compound, symmetry, method, states at the Fermi level [per eV per atom]
YSc2Cu2, "Cmcm, #63", r2SCAN, 0.88
W2OsB2, "Pnnm, #58", r2SCAN, 0.48
Al3Te4, R-3m, r2SCAN+rVV10, 0.19
LaYAl2, Amm2, r2SCAN, 0.70
MgPtCu2, "I-4m2, #119", r2SCAN, 0.25
CeFe2Al10, "Cmcm, #63", r2SCAN, 0.25
Bi2CuSnSe5, "Cmc2_1, #36", r2SCAN+rVV10, 0.28
LuPo, "Fm-3m, #225", r2SCAN+rVV10, 0.67
MgPd2Al2, "P4/mbm, #127", r2SCAN, 0.21
Sc2InIrO8, "Cmmm, #65", r2SCAN, 0.16
Zr2Ni2Cu, "P4/mbm, #127", r2SCAN, 0.68
Ti6FeNi, "I4/mmm, #139", r2SCAN, 0.94